DFT results

Compound  Space group  Method  Result
Bi6UO12  R-3  r²SCAN shifted to the HSE06 gap  real part of the refractive index at 589 nm with the electric field perpendicular to c 2.30; n_c(589 nm) 2.33
BiGa2Al(BO3)4  C2  r²SCAN shifted to the HSE06 gap  refractive index at 589 nm in a direction 49° from the a axis 1.85; n (E ∥ b, λ = 589 nm) 1.93; n at 589 nm along the indicatrix axis 26° from the crystallographic c axis 1.93
Hg(AsF6)F  P21/c  r²SCAN+rVV10 shifted to the HSE06 gap  refractive index at 589 nm normal to the bc plane 1.51; n (E ∥ b, λ = 589 nm) 1.52; n_c(589 nm) 1.58
C12H12CdN10O2  P21/c  r²SCAN+rVV10 shifted to the HSE06 gap  n (E ∥ b, λ = 589 nm) 1.77; refractive index at 589 nm for light polarized nearly perpendicular to the ab plane 1.85; refractive index at 589 nm in a direction 8° from the a axis 2.02
C10H9CuN3O6PV  P-1  r²SCAN+rVV10 shifted to the HSE06 gap  refractive index at 589 nm in a direction 18° from the a axis 1.69; n at 589 nm along the indicatrix axis 18° from the crystallographic c axis 1.96; n(589 nm) at 24° from the b axis 2.08
K4Ce3ScS8  R-3m  r²SCAN+rVV10 shifted to the HSE06 gap  real part of the refractive index at 589 nm with the electric field perpendicular to c 2.15; n_c(589 nm) 2.01
YInTeO6  P-31c  r²SCAN shifted to the HSE06 gap  real part of the refractive index at 589 nm with the electric field perpendicular to c 1.91; n_c(589 nm) 1.86
Tl3UI2F6  C2/m  r²SCAN+U shifted to the HSE06 gap  RI at 589 nm (almost normal to the bc plane) 1.90; n (E ∥ b, λ = 589 nm) 1.98; n at 589 nm along the indicatrix axis 6° from the crystallographic c axis 2.13
Cs5AsSe4F2  Amm2  r²SCAN+rVV10 shifted to the HSE06 gap  refractive index at 589 nm for light polarized along a 1.95; n (E ∥ b, λ = 589 nm) 1.92; n_c(589 nm) 1.94
Rb2GeCl4F2  C2/m  r²SCAN+rVV10 shifted to the HSE06 gap  RI at 589 nm (almost normal to the bc plane) 1.60; n at 589 nm along the indicatrix axis 7° from the crystallographic c axis 1.68; n (E ∥ b, λ = 589 nm) 1.68
NaFe3V3O12  P1  r²SCAN+U shifted to the HSE06 gap  refractive index at 589 nm in a direction 29° from the a axis 2.18; n(589 nm) at 45° from the b axis 2.26; n(589 nm) at 47° from the b axis 2.34
C23H30O9  P1  r²SCAN+rVV10 shifted to the HSE06 gap  n at 589 nm along the indicatrix axis 40° from the crystallographic c axis 1.61; n(589 nm) at 43° from the b axis 1.65; refractive index at 589 nm in a direction 19° from the a axis 1.68
CsRbB2Br8  P-3  r²SCAN+rVV10 shifted to the HSE06 gap  real part of the refractive index at 589 nm with the electric field perpendicular to c 1.78; n_c(589 nm) 1.77
C8H24Cl2CuN4O8  P-1  r²SCAN+rVV10 shifted to the HSE06 gap  n(589 nm) at 17° from the b axis 1.57; refractive index at 589 nm in a direction 32° from the a axis 1.58; n at 589 nm along the indicatrix axis 44° from the crystallographic c axis 1.62
Rb3RuO5  P3121  r²SCAN shifted to the HSE06 gap  real part of the refractive index at 589 nm with the electric field perpendicular to c 1.92; n_c(589 nm) 1.80
CaBeB2O5  P21/c  r²SCAN shifted to the HSE06 gap  n (E ∥ b, λ = 589 nm) 1.68; refractive index along c* at a wavelength of 589 nm 1.69; refractive index at 589 nm for light polarized along a 1.70
Na2P2S6  P21/m  r²SCAN shifted to the HSE06 gap  n (E ∥ b, λ = 589 nm) 2.03; refractive index at 589 nm in a direction 34° from the a axis 2.21; n at 589 nm along the indicatrix axis 33° from the crystallographic c axis 2.28
Ba4InIrO8  Cmmm  r²SCAN shifted to the HSE06 gap  refractive index at 589 nm for light polarized along a 2.25; n (E ∥ b, λ = 589 nm) 2.33; n_c(589 nm) 2.22
UP2S7  Fddd  r²SCAN+rVV10 shifted to the HSE06 gap  refractive index at 589 nm for light polarized along a 2.28; n (E ∥ b, λ = 589 nm) 2.31; n_c(589 nm) 2.39
Ba2Cu7(AsO4)6  P-1  r²SCAN shifted to the HSE06 gap  n(589 nm) at 16° from the b axis 1.84; refractive index at 589 nm in a direction 21° from the a axis 1.90; n at 589 nm along the indicatrix axis 26° from the crystallographic c axis 1.94
Li3TiV2O6  P-1  r²SCAN+U shifted to the HSE06 gap  n(589 nm) at 51° from the b axis 2.33; n at 589 nm along the indicatrix axis 35° from the crystallographic c axis 2.07; refractive index at 589 nm in a direction 18° from the a axis 2.65
C6H5NS4  P21/c  r²SCAN+rVV10 shifted to the HSE06 gap  n (E ∥ b, λ = 589 nm) 2.05; n at 589 nm along the indicatrix axis 46° from the crystallographic c axis 2.13; refractive index at 589 nm in a direction 41° from the a axis 2.23
NiGa2S4  C2  r²SCAN shifted to the HSE06 gap  n (E ∥ b, λ = 589 nm) 2.53; n at 589 nm along the indicatrix axis 30° from the crystallographic c axis 2.56; refractive index at 589 nm in a direction 53° from the a axis 2.70
C11H12N4  C2/c  r²SCAN+rVV10 shifted to the HSE06 gap  n at 589 nm along the indicatrix axis 35° from the crystallographic c axis 1.54; refractive index at 589 nm in a direction 35° from the a axis 1.84; n (E ∥ b, λ = 589 nm) 1.90
LiPtH2F8  P-1  r²SCAN+rVV10 shifted to the HSE06 gap  n(589 nm) at 8° from the b axis 0.05; refractive index at 589 nm in a direction 11° from the a axis 1.39; refractive index at 589 nm for light polarized nearly perpendicular to the ab plane 1.65
SnGeSe2  R3m  r²SCAN+rVV10 shifted to the HSE06 gap  real part of the refractive index at 589 nm with the electric field perpendicular to c 4.49; n_c(589 nm) 3.79
TlBiCdCl6  P-31c  r²SCAN shifted to the HSE06 gap+SOC  real part of the refractive index at 589 nm with the electric field perpendicular to c 2.08; n_c(589 nm) 2.07
Na3NpHf2N6  C2/m  r²SCAN shifted to the HSE06 gap  refractive index along c* at a wavelength of 589 nm 2.65; refractive index at 589 nm for light polarized along a 3.18; n (E ∥ b, λ = 589 nm) 3.21
C9H20Br5N  I-4  r²SCAN+rVV10 shifted to the HSE06 gap  real part of the refractive index at 589 nm with the electric field perpendicular to c 1.82; n_c(589 nm) 1.86
Rb3U3Ge2O13  P-62c  r²SCAN+U shifted to the HSE06 gap  real part of the refractive index at 589 nm with the electric field perpendicular to c 1.88; n_c(589 nm) 1.94
C6H18N2O10Te2V2  P21/c  r²SCAN+U+rVV10 shifted to the HSE06 gap  n (E ∥ b, λ = 589 nm) 1.86; refractive index at 589 nm in a direction 17° from the a axis 1.94; n at 589 nm along the indicatrix axis 32° from the crystallographic c axis 1.97
NaUBr6  C2  r²SCAN+U shifted to the HSE06 gap  refractive index at 589 nm in a direction 5° from the a axis 1.99; n (E ∥ b, λ = 589 nm) 2.00; refractive index at 589 nm for light polarized nearly perpendicular to the ab plane 2.00